Simulation summary

[HSE06+BSE] SrHOCl (space group P63mc): binding energy of the lowest direct exciton = 0.809 eV, energy of the lowest bright exciton = 5.799 eV, refractive index at 589 nm with excitons = 1.772
[optB88-vdW] H2GaBr5 (space group P1): computed band gap = 2.87 eV
[HSE06] Ga3As2Sb (space group P3m1) (remark: doubtful: it includes the strain energy of another functional's geometry): formation energy = -0.36 eV per atom
[RS-DDH] Cd3Mg3Se2Te4 (space group P3m1), +1% biaxial strain in the (0001) plane: computed smallest direct gap = 1.993 eV
[PBEsol] ottemannite (Sn2S3) (space group Pnma), +1% uniaxial strain along [010]: lowest optical phonon at the zone centre (negative if imaginary) = 32.14 cm⁻¹
[PBEsol] CsBrF2 (space group R-3m): bulk modulus = 18 GPa
[SevenNet-l3i5 (machine-learned potential)] Hg2Mg2Se3Te (space group P3m1): bulk modulus = 39 GPa
[MACE-MPA-0 (machine-learned potential)] Hf3Mn2In (space group Cmmm): lowest optical phonon at the zone centre (negative if imaginary) = 33.96 cm⁻¹
[HSE06] AlNiMoNb (space group F-43m): computed band gap = 0.00 eV
[PET-OMAD-S (machine-learned potential)] rock-salt CdO, +1.6% biaxial strain in the (001) plane: lowest optical phonon at the zone centre (negative if imaginary) = 218.3 cm⁻¹
[PET-MAD-S 1.6 (machine-learned potential)] TaLi3S4 (space group P-43m): longitudinal speed of sound in a polycrystal = 2.522 km/s, transverse speed of sound in a polycrystal = 1.083 km/s, elastic Debye temperature = 120.1 K
[HSE06] VPb2O4 (space group I4/mmm), on the lattice of Ba2VO4: computed band gap = 1.89 eV
[PBEsol] Al7Ag (space group P4/mmm) (remark: doubtful): density of states within about 0.2 eV of the Fermi level = 0.380 states/eV per atom
[PBEsol] TiCrSn2O8 (space group Immm): density of states within about 0.4 eV of the Fermi level = 0.233 states/eV per atom, spin polarisation near the Fermi level = 99.95 %, shear modulus (Hill average) = 98.13 GPa, Young's modulus (Hill average) = 255.6 GPa, largest spin moment on one atom = 1.774 μB, Poisson's ratio (Hill average) = 0.302
[PBEsol] Ga4Co3Mn (space group P4/mmm) (remark: without LO-TO splitting): highest zone-center phonon = 264 cm⁻¹
[HSE06] La4PSbBi2 (space group P2/m): volume = 33.7 Å³ per atom
[PBEsol] AgPdZn2 (space group P4/mmm): volume = 14.4 Å³ per atom
[rSCAN] SnAu2Mg (space group P4/mmm) (remark: doubtful): mean Fermi velocity = 11.94 10⁵ m/s
[MACE-MPA-0 (machine-learned potential)] Sr2Li2CoO2S2 (space group I4/mmm), +0.75% uniaxial strain along [001] (remark: doubtful: it relaxed to a cell whose proportions differ from the given one's by over 8%): lowest optical phonon at the zone centre (negative if imaginary) = 76.46 cm⁻¹
[r2SCAN] W2InScO8 (space group P-3m1), at 6 GPa: change in volume = -10.96 %
[rVV10] alpha-N (space group Pa-3), at 2 GPa (remark: doubtful: two programs disagree under rVV10): volume = 16.1 Å³ per atom
[r2SCAN] Al2In2N3As (space group R3m): volume = 15.8 Å³ per atom
[PBEsol+D3(BJ)] ZnCaSbH (space group R-3m): computed band gap = 0.50 eV
[PBEsol] Al4InSb5 (space group I-4m2), -0.8% biaxial strain in the (001) plane (remark: doubtful): mean electronic relative permittivity = 12.71, long-wavelength refractive index (mean over directions) = 3.566